RPBE on rescaled r²SCAN geometries run on Cu in Fm3̄m, Mo_Cu + N_i defect complex, 108-site supercell, 4.10 Å apart, sharing 1 host neighbour, N beside 6 Cu (remark: not checked against measurements) finished: binding energy of the complex (positive if association is favoured) = 0.063 eV